Calculated properties

Formula & Symmetry & System & Theory & Mean distance to the nearest neighbour [Å] & Distance between the film's outermost nuclei [Å] & Shortest distance between two atoms [Å] \\
\hline
(100) BaRhIrSn$_{2}$ surface & I$\bar{4}$m2 & slab thickness = 8.9 Å & r²SCAN & 2.741 & 7.486 & 2.538 \\